First-principles data

LDA gives AgSnBi in #107 a compression modulus of 70 GPa.
PBEsol gives Co2PtCu in #47 a compression modulus of 224 GPa.
PBEsol gives WAu3 in #59 a compression modulus of 216 GPa.
PET-OMat-S (machine-learned potential) predicts that L12 Ni3Ge has a compression modulus of 190 GPa.
r²SCAN gives VAu in #166 a compression modulus of 189 GPa.
PBEsol predicts that Ag4CuAl3 in #10 has a compression modulus of 116 GPa.
PBEsol predicts that Y2GaAlN4 in #12 has a compression modulus of 192 GPa.
r²SCAN gives HfTaAl in P63/mmc (on the lattice of TiTaAl) a compression modulus of 214 GPa.
r²SCAN gives TlHBr2 in #140 a compression modulus of 17 GPa.
MACE-MPA-0 (machine-learned potential) predicts that RuInSe4 in P21/c (remark: doubtful: it relaxed to a cell whose proportions differ from the given one's by over 8%) has a compression modulus of 77 GPa.
SevenNet-l3i5 (machine-learned potential) predicts that Pt2RhCoAl4 in #65 has a compression modulus of 177 GPa.
SevenNet-0 (machine-learned potential) gives TiWInC in P63mc a compression modulus of 151 GPa.
EAM (force field) gives TaCoNiAl in F-43m a compression modulus of 132 GPa.
PET-OMat-S (machine-learned potential) gives Ti3GaVSe8 in #160 a compression modulus of 48 GPa.
r²SCAN predicts that YOs2Ge2 in #139 has a compression modulus of 162 GPa.
PET-OMat-S (machine-learned potential) predicts that Ru2CoAl in #123 has a compression modulus of 217 GPa.